{"formula": "reduced-density amorphous InGaZnO4 (ρ = 4.75 g cm⁻³)", "case": "O atom (bonded to 1 In and 2 Ga at 1.87 to 2.14 Å), defect-free, quenched sample 3", "xc": "r²SCAN", "remark": "such values missed their lab check; a learned potential made the glass", "quadrupole coupling C_Q of ¹⁷O [MHz]": 6.15, "field-gradient asymmetry η": 0.36}